Calculated properties

Task: estimate the HSE06 on r2SCAN geometries result for an O atom (neighbours Zn at 1.83 Å (which has 2 O), Zn at 1.91 Å (4 O), Zn at 1.96 Å (4 O); 3.29 Å from the defect) at an O vacancy holding one H (charge 0; as H on metal; the missing O was bonded to 2 Ga and 2 Zn; nearest metals Zn at 2.0 Å, Zn at 2.1 Å, Ga at 2.1 Å, Ga at 2.3 Å and Zn at 3.1 Å) in a-In–Ga–Zn–O with cation ratio In:Ga:Zn = 1:3:6 (remark: a learned potential made the glass; this form is never the stable one in HSE06).
Answer: net s spin on the atom (in its PAW sphere) 0.003 electrons and net p spin on the atom (in its PAW sphere) 0.052 electrons